## Au1 Ca2 Pd3 Si4 in P-4m2, no. 115, Vac_Ca (q = 0) defect, 40 atoms per supercell, pure elements as reference
r2SCAN+SOC results
defect formation enthalpy ΔH_f: 3.73 eV

## B2 Ca1 S4 in Cc, no. 9, B_S (q = 0) defect (site 2 of 4), 42 atoms per supercell, pure elements as reference
GGA-PBEsol results
defect formation enthalpy ΔH_f: 3.47 eV

## Bi3 P1 S3 in P21/m, no. 11, Bi_P (q = 0) defect, 28 atoms per supercell, pure elements as reference
HSE results
remark: doubtful: it includes the strain energy of another functional's geometry
defect formation enthalpy ΔH_f: 0.67 eV

## Cs2LiCrI6 in P-3m1, neutral Cs vacancy, 30-atom cell, from the pure elements
GGA-PBEsol results
defect formation enthalpy ΔH_f: 4.02 eV

## Nb1 Ni1 Si2 in P4/nmm, no. 129, Vac_Si (q = 0) defect (4-fold site), 32 atoms per supercell, pure elements as reference
HSE results
remark: doubtful: it includes the strain energy of another functional's geometry
defect formation enthalpy ΔH_f: 3.71 eV

## Y8P3Se4S in R-3m, neutral Se interstitial, 32-atom cell, from the pure elements
vdW-DF-C09 results
remark: doubtful: it includes the strain energy of another functional's geometry
defect formation enthalpy ΔH_f: 2.28 eV

## Mn1 Pd14 W1 in P4/mmm, no. 123, W_Pd (q = 0) defect (site 4 of 5), 32 atoms per supercell, pure elements as reference
r2SCAN+rVV10 results
defect formation enthalpy ΔH_f: 0.36 eV

## Al2 N6 Sc3 Y1 in C2/m, no. 12, Vac_N (q = 0) defect (next to 3 Al, 2 Sc and 1 Y), 36 atoms per supercell, pure elements as reference
r²SCAN results
defect formation enthalpy ΔH_f: 3.76 eV

## As1 Cr1 Te1 in P213, no. 198, Te_As (q = 0) defect, 24 atoms per supercell, pure elements as reference
r²SCAN results
defect formation enthalpy ΔH_f: 0.48 eV

## Al1 O6 Sc3 in C2/m, no. 12, Vac_Sc (q = 0) defect (6-fold site), 40 atoms per supercell, pure elements as reference
vdW-DF2 results
remark: doubtful: it includes the strain energy of another functional's geometry
defect formation enthalpy ΔH_f: 11.59 eV

## Ga4Al2N3P3 in P2, neutral Al vacancy (site 2 of 2), 24-atom cell, from the pure elements
HSE results
remark: doubtful: it includes the strain energy of another functional's geometry
defect formation enthalpy ΔH_f: 4.02 eV

## Fe1 Ge2 Hf6 in P31m, no. 157, Fe_Ge (q = 0) defect, 27 atoms per supercell, pure elements as reference
r2SCAN+rVV10 results
defect formation enthalpy ΔH_f: 2.79 eV

## Ir1 N2 Sr2 in I4/mmm, no. 139, Vac_N (q = 0) defect, 25 atoms per supercell, pure elements as reference
vdW-DF2 results
remark: doubtful: it includes the strain energy of another functional's geometry
defect formation enthalpy ΔH_f: 2.66 eV

## cubic perovskite SrSiO3, F_i (q = 0) defect, 40 atoms per supercell, pure elements as reference
SOGGA results
remark: doubtful: it includes the strain energy of another functional's geometry
defect formation enthalpy ΔH_f: 3.49 eV

## Al7 Ti1 in C2/m, no. 12, Ti_i (q = 0) defect, Al-rich limit, 32-atom supercell
HSE results
remark: doubtful: it includes the strain energy of another functional's geometry
defect formation enthalpy ΔH_f: 2.61 eV

## Mo1 N1 in P63/mmc, no. 194, Vac_Mo (q = 0) defect (site 1 of 2), N-rich limit, 32-atom supercell
DFT-LDA results
remark: doubtful: it includes the strain energy of another functional's geometry
defect formation enthalpy ΔH_f: 0.38 eV